an m-Hf0.5Zr0.5O2 (111) slab in vacuum (P21/c, 6 cation layers) (Hf and Zr in alternate planes, bare, doped with 1 Ge for Hf per 49 Å² cell, dopants in the second cation layer) was studied in r2SCAN+rVV10 (remark: not checked against measurements), where its mean doping-induced bond-vector change in cation layer 1 from the dopant-side face equals 0.17 Å, its mean doping-induced bond-vector change in cation layer 2 from the dopant-side face equals 0.23 Å, its mean doping-induced bond-vector change in cation layer 3 from the dopant-side face equals 0.09 Å, its mean doping-induced bond-vector change in cation layer 4 from the dopant-side face equals 0.03 Å, its mean doping-induced bond-vector change in cation layer 5 from the dopant-side face equals 0.01 Å and its mean doping-induced bond-vector change in cation layer 6 from the dopant-side face equals 0.01 Å.
a free-standing (110) film of 6 cation layers cut from rutile (P42/mnm) TiO2 (2×1 cell, bare, doped with 1 Al for Ti and 1 interstitial H per 38 Å² cell, dopants in the middle layers) was studied in r2SCAN+rVV10 (remark: not checked against measurements), where its dopant-induced mean bond-vector change of cation layer 1 (counted from each surface and averaged over both faces) equals 0.01 Å, its dopant-induced mean bond-vector change of cation layer 2 (counted from each surface and averaged over both faces) equals 0.03 Å and its dopant-induced mean bond-vector change of cation layer 3 (counted from each surface and averaged over both faces) equals 0.13 Å.
a free-standing (111) film of 6 cation layers cut from monoclinic (P21/c) HfO2 (bare, doped with 1 La for Hf and 1 interstitial H per 49 Å² cell, dopants in the outermost cation layer) was studied in r2SCAN+rVV10 (remark: not checked against measurements), where its mean doping-induced bond-vector change in cation layer 1 from the dopant-side face equals 0.28 Å, its mean doping-induced bond-vector change in cation layer 2 from the dopant-side face equals 0.10 Å, its mean doping-induced bond-vector change in cation layer 3 from the dopant-side face equals 0.05 Å, its mean doping-induced bond-vector change in cation layer 4 from the dopant-side face equals 0.02 Å, its mean doping-induced bond-vector change in cation layer 5 from the dopant-side face equals 0.01 Å and its mean doping-induced bond-vector change in cation layer 6 from the dopant-side face equals 0.01 Å.
Within r2SCAN+rVV10, a free-standing (111) film of 6 cation layers cut from monoclinic (P21/c) Hf0.5Zr0.5O2 (Hf and Zr in alternate planes, bare, doped with 2 La for Hf and 1 O vacancy per 49 Å² cell, dopants in the outermost cation layer) (remark: not checked against measurements) is found to have a mean doping-induced bond-vector change in cation layer 1 from the dopant-side face of 0.54 Å, a mean doping-induced bond-vector change in cation layer 2 from the dopant-side face of 0.24 Å, a mean doping-induced bond-vector change in cation layer 3 from the dopant-side face of 0.06 Å, a mean doping-induced bond-vector change in cation layer 4 from the dopant-side face of 0.02 Å, a mean doping-induced bond-vector change in cation layer 5 from the dopant-side face of 0.01 Å and a mean doping-induced bond-vector change in cation layer 6 from the dopant-side face of 0.00 Å.
an m-ZrO2 (-111) slab in vacuum (P21/c, 6 cation layers) (adsorbate-free, 2 La substituted for Zr and 1 O removed per 44 Å² cell, La at the film center) was studied in r2SCAN+rVV10 (remark: not checked against measurements), where its dopant-induced mean bond-vector change of cation layer 1 (counted from each surface and averaged over both faces) equals 0.09 Å, its dopant-induced mean bond-vector change of cation layer 2 (counted from each surface and averaged over both faces) equals 0.12 Å and its dopant-induced mean bond-vector change of cation layer 3 (counted from each surface and averaged over both faces) equals 0.44 Å.